Simulation summary

| Crystal | Symmetry | Case | Functional | Remark | Result |
|---|---|---|---|---|---|
| hexagonal Nb3RuS6 (10-11) surface | P6_322 | terminated by Nb over S, S, Nb, S and Ru | r²SCAN | - | work function Φ 4.07 eV |
| trigonal LaGeBO5 | P3_1 | v_{O}, Wyck. 3a, frac. coords. 0.01 0.06 0.11, most defect-favoring growth limit | r2SCAN with HSE06 band edges | further charges may be stable | energy of formation for net charge +2 with the electron chemical potential at the VBM -4.61 eV; energy of formation for net charge +1 with the electron chemical potential at the VBM 0.13 eV; energy of formation for net charge 0 with the electron chemical potential at the VBM 3.63 eV |
| cubic AlAg2Sc | Fm-3m | dilute Ba solute | r²SCAN | it replaces Sc | solution energy referenced to the solute chemical potential at saturation 2.40 eV; volume change 26.2 Å³ per solute atom |
| orthorhombic ErCsSiS4 (0 0 1) surface | P2_12_12_1 | terminated by Cs over S | r2SCAN+rVV10 | - | scalar surface stress ½ Tr f (positive if tensile) 0.1 N/m |
| A15 AuZr3 | Pm-3n | v_{Au}⁰, in the gold-rich limit | r²SCAN | - | formation energy before relaxation 4.49 eV |
| orthorhombic SrB2O4 (1 0 2) surface | Pbcn | terminated by half a layer of O over half a layer of B2O2, half a layer of SrO2, half a layer of B2O2, half a layer of O and Sr, from the bulk band edges | r²SCAN | - | electron affinity (EA) 1.32 eV |
| monoclinic Si2SeS3 | Cm | N_{S}, Wyck. 2a, frac. coords. 0.62 0 0.32, most defect-favoring growth limit | r2SCAN+rVV10 with HSE06 band edges | further charges may be stable | energy of formation for net charge 0 with the electron chemical potential at the VBM 2.42 eV; energy of formation for net charge -1 with the electron chemical potential at the VBM 4.04 eV |
| ZrTa2Te6 | C2/m | - | r2SCAN+rVV10 | - | overall nucleus-to-nucleus thickness of the 2D sheet 3.63 Å; monolayer strain on release from the crystal 0.0 %; layer-to-layer distance in the crystal 6.85 Å; shortest interlayer contact distance d_min 3.86 Å |
| monoclinic ZrO2 | P21/c | Hf on Zr's site next to N on O's site | r²SCAN | - | minimum energy found with respect to the nearest pair for charge -1 and defect–defect distance 4.63 Å 0.00 eV; minimum energy found with respect to the nearest pair for charge -1 and defect–defect distance 4.94 Å 0.00 eV |
| monoclinic IrCa3O6 (0 0 1) surface | P2_1/c | terminated by O over 2 Ca, from the bulk band edges | HSE06 | - | ionization potential (IP) 5.56 eV |
| MgO | - | He migration by the interstitial mechanism, rock-salt, charge 0 | CCSD(T) embedded in RPA+ | this method missed its lab check | 3D migration barrier 0.76 eV |
| Nb2C | Pnma | neutral Nb vacancy, site 4c at 0.2 0.25 0.73, Nb-rich | r²SCAN | - | E_form 4.98 eV |
| 2H-WS2 | P63/mmc | interstitial As, in the growth that favours it most | r2SCAN+rVV10 with HSE06 band edges | - | energy of formation for net charge -3 with the electron chemical potential at the VBM 9.62 eV |
| monoclinic CdCu2GeSe2S2 | C2 | Al_{Ge} | HSE06 | - | (-/0) CTL above the VBM 0.05 eV; (-/0) CTL below the CBM 1.15 eV |
| AgIn3P2Te2 | P-4m2 | O on P's site, in the growth that favours it most | r2SCAN+rVV10 with HSE06 band edges | further charges may be stable | ΔHf (EF = E_VBM + Eg/2) 2.54 eV |
| α-KHF2 (1 0 0) surface | I4/mcm | terminated by half a layer of KH over F | r²SCAN | - | displacement of surface potassium atoms away from the middle of the slab -0.19 Å; displacement of surface hydrogen atoms away from the middle of the slab -0.38 Å |
| monoclinic MoSnSr2O6 (0 1 0) surface | P2_1/c | terminated by half a layer of O over half a layer of O and Sr2SnMoO2 | r²SCAN | - | scalar surface stress ½ Tr f (positive if tensile) 0.0 N/m |
| C8H9CoNO6 | P-1 | (010) surface, ending in N over H | r2SCAN+rVV10 | - | calculated surface gap 1.82 eV |
| orthorhombic Zr3O3N2 | Cmcm | Ni_{Zr}, Wyck. 4c, x/a = 0, y/b = 0.19, z/c = 0.25 | r2SCAN with HSE06 band edges | - | free-to-bound emission linewidth at 300 K (electron capture in charge state -1) 0.62 eV |
| Li4Ta3NbO12 | R3 | Li migration by the interstitial mechanism, charge: 1, path: the easiest | r2SCAN on a learned potential's paths | - | diffusion barrier 0.78 eV |
| tetragonal Sn2Mg4Ba (2 1 1) surface | P4_2/mnm | terminated by Mg over MgSn | r²SCAN | - | work function Φ 3.46 eV |
| CaGeO3 perovskite | Pnma | v_{Ca} | r2SCAN with HSE06 band edges | - | no-phonon line energy for electron trapping by the defect in charge state -1 2.56 eV; Franck-Condon shift dFC for capture of an electron by a center of charge -1 1.08 eV; mean phonon energy ħω for electron capture at q = -1 60 meV; HR factor S, lower limit (e⁻ capture, charge state -1) 18.0; configuration-coordinate crossing-point barrier for electron capture by the -1 charge state 0.51 eV; peak emission energy Eem for electron capture at charge -1 (if radiative) 1.48 eV |
| orthorhombic MgSeO3 | Pnma | v_{O}, Wyckoff 8d, x = 0.18, y = 0.08, z = 0.36 | r2SCAN with HSE06 band edges | further charges may be stable | (+/2+) CTL above the VBM 1.33 eV; (+/2+) CTL below the CBM 4.29 eV; (0/+) CTL above the VBM 1.99 eV; (0/+) CTL below the CBM 3.62 eV |
| cubic Zn7CdSe8 | F-43m | Al_{Zn}, Wyckoff site 24g, x = 0.0, y = 0.25, z = 0.25, growth conditions minimizing the defect's E_form | r2SCAN with HSE06 band edges | further charges may be stable | ΔHf (EF = E_VBM + Eg/2) -0.30 eV |
| cubic C | Fd-3m | Cl_{i} | r2SCAN with HSE06 band edges | - | number of unpaired electrons (q = +1) 0.00; number of unpaired electrons (q = 0) 1; number of unpaired electrons (q = -1) 0.00 |
| tetragonal AgHf2 (0 0 1) surface | I4/mmm | terminated by half a layer of Ag over Hf | r²SCAN | - | work function Φ 4.18 eV |
| orthorhombic IrNiCoTi (1 1 1) surface | Pmmm | terminated by IrNiCoTi over IrNiCoTi | r²SCAN | - | surface energy σ 2.48 J m-2 |
| tetragonal Al2Ga2Yb (1 0 3) surface | I4/mmm | terminated by Al over Ga | r²SCAN | - | displacement of surface aluminum atoms away from the middle of the slab -0.16 Å |
| monoclinic Ge4SeS3 (1 0 3) surface | Pm | terminated by Ge over half a layer of S, GeSe (out of GeSeS) and Ge, from the bulk band edges | HSE06 | - | ionization potential (IP) 4.85 eV |
| monoclinic MnOF2 (1 0 0) surface | P2_1/c | terminated by half a layer of O over half a layer of O and F, from the bulk band edges | r²SCAN | - | electron affinity (EA) 5.52 eV |
| monoclinic Ru2ScSr6O12 (0 0 1) surface | C2/m | terminated by O over 2 O | r²SCAN | - | surface energy σ 0.78 J m-2 |
| triclinic Nb2Tl4S11 (0 1 0) surface | P-1 | terminated by S over Tl, S, S, S, Nb and S | r2SCAN+rVV10 | - | calculated surface gap 1.31 eV |